{"formula": "bare Cu(111) surface", "case": "surface Cu atom (bonded to 9 Cu, and to Si of the adsorbate; level with the adsorbate-free surface's top heavy atom; one of 2 alike) beside reacted SiH2I2 (split into H2ISi (on Cu) and I (on Cu)), coverage 1.14 per nm²", "xc": "PBEsol ΔSCF on r2SCAN+rVV10 geometries", "remark": "its lab check passed, but had no case like this; other products may be lower", "E_B(Cu 2p3/2) (E_F = 0, calibrated to one experimental line) [eV]": 932.81, "copper 2p3/2 core-electron binding energy shift (ΔCEBE) from the same level in the substrate [eV]": 0.00}